SCAN gives Li2SnF6 [P4_2/mnm] a theoretical max. energy gap near EF of 5.961 eV and a theoretical gap between the highest occupied and lowest unoccupied levels of 5.961 eV. HSE06 gives a neutral Ge antisite on the Ca site in Ca6GeO8 [Fm-3m] (30-atom cell, from the pure elements) a formation energy of 4.7 eV.